Simulation summary

Al6Re in #63, off-stoichiometric, +0.2 at.% Al by r2SCAN + transition-state theory with r2SCAN vibrations (remark: this method missed its lab check on diffusion in compounds; a lower path may exist; may not be converged with the cell's size) => diffusion activation energy Q in the b direction at 300 °C for net transport of entire formula units (not tracer diffusion) 4.24 eV, log10 D_b of whole formula units (D_b in cm²/s, net transport along b, not tracer) at 100 °C -58.8, log10 D_b of whole formula units (D_b in cm²/s, net transport along b, not tracer) at 300 °C -38.8, log10 D_b of whole formula units (D_b in cm²/s, net transport along b, not tracer) at 400 °C -33.3, pre-exponential factor of the net-transport (non-tracer) diffusion coefficient of whole formula units along the b axis 0.03 cm²/s, activation volume of the effective mass-transport diffusion coefficient of complete formula units, non-tracer, ∥ b 0.47 atomic volumes